Computed values

We ran r2SCAN meta-GGA on rhombohedral cesium hexafluoroniobate in R-3, no. 148 and found that its ΔHf is -3.43 eV per atom. We ran r2SCAN meta-GGA on 2H-TaSe2 in P63/mmc and found that its ΔHf is -0.94 eV per atom. We ran r2SCAN meta-GGA on hexagonal ZrNbInC in P-6m2, no. 187 and found that its ΔHf is -0.67 eV per atom. We ran r2SCAN meta-GGA on cubic sodium thiophosphate and found that its ΔHf is -1.05 eV per atom. We ran r2SCAN meta-GGA on monoclinic Li7Cu5Ta4O16 in P2, no. 3 and found that its ΔHf is -2.24 eV per atom. We ran HSE06 hybrid DFT on monoclinic calcium pyrophosphate in C2/m, no. 12 and found that its ΔHf is -2.88 eV per atom. As measured, Ca2P2O7 (phase not stated) has a formation enthalpy of -3333.4 kJ/mol (298 K). When NiAs-type BeTe in P63/mmc is calculated with r²SCAN+rVV10, the ΔHf is 0.08 eV per atom. When tetragonal CaLaOs4Si4 in P4/mmm, no. 123 is calculated with r²SCAN+rVV10, the ΔHf is -0.65 eV per atom. We ran r2SCAN meta-GGA on hexagonal CuCoO2 in P63/mmc, no. 194 and found that its ΔHf is -1.11 eV per atom. When orthorhombic YMg2Ni in Cmcm, no. 63 is calculated with r2SCAN meta-GGA, the ΔHf is -0.22 eV per atom. When cubic Zr2CuZn in Fm-3m, no. 225 is calculated with DFT (PBEsol), the ΔHf is -0.19 eV per atom. When orthorhombic RaTa2N4 in Amm2, no. 38 is calculated with r2SCAN meta-GGA, the ΔHf is -1.21 eV per atom.